Mo3Zn2N [P4132], interstitial S; r2SCAN; change in the cell's net magnetic moment due to a single sulfur interstitial 0.00 μ_B
zirconium titanium nitride (Zr2TiN2) [C2/m, monoclinic], sulfur interstitial defect (S_i); r2SCAN; change in the cell's net magnetic moment due to a single sulfur interstitial 0.00 μ_B